First-principles data

1. trigonal Au2Cu(0001) surface [P-3m1], d_slab = 19.9 Å: DFT-PBEsol electron work function 4.94 eV
2. cubic Fe2RuPb(110) surface [Fm-3m], d_slab = 4.3 Å: DFT-PBEsol electron work function 4.36 eV
3. monoclinic AlNbTe4 [P2/m], nanosheet, 1-layer: DFT (LDA) electron work function 5.16 eV
4. CaMg [R-3m], (11-20) surface, 14.8 Å film: DFT-PBE electron work function 2.73 eV
5. orthorhombic PdNiGeSi(010) surface [Pmc21], d_slab = 6.1 Å: DFT-PBE electron work function 4.18 eV
6. cubic RuRhGa2(110) surface [Fm-3m], d_slab = 4.2 Å: DFT-PBE electron work function 4.52 eV
7. Al(001) surface, d_slab = 6.1 Å: DFT (LDA) electron work function 4.43 eV; vs experimental value: work function = 4.41 eV (fcc, (001) face)
8. B2 YRh [Pm-3m], (110) surface, 4.8 Å film: DFT-PBEsol electron work function 3.39 eV
9. monoclinic MgIn2(010) surface [C2/m], d_slab = 10.8 Å: DFT-PBEsol (remark: doubtful) electron work function 4.04 eV
10. orthorhombic NbWMo(100) surface [Fmm2], d_slab = 6.4 Å: DFT-PBE electron work function 3.90 eV
11. orthorhombic TiNbO4(100) surface [Cmmm], d_slab = 9.9 Å: DFT-PBEsol electron work function 4.80 eV
12. ordered PtSe1.5Te0.5, Te_Pt[0] defect (next to 6 Se) in a sheet, 24-atom supercell: DFT-PBEsol (remark: doubtful) electron work function 5.08 eV